Computed values

Calculations on a defect pair of a C dopant on a N site and a Si dopant on a B site in h-boron nitride [P6₃/mmc] (at the measured lattice, charge +1, spin 1/2, about Cs symmetry, nucleus: B with 3 N at 1.44 to 1.46 Å, 2.79 Å from the atom with the most spin) with PBEsol on HSE06 geometries yield an a_iso(¹¹B) of -1.54 MHz, a dipolar hyperfine coupling T of ¹¹B (A∥ = a_iso + 2T) of 0.58 MHz, an e²qQ/h for ¹¹B of 3.49 MHz and an integrated spin magnetization in the atom's Voronoi volume of 0.010 electrons.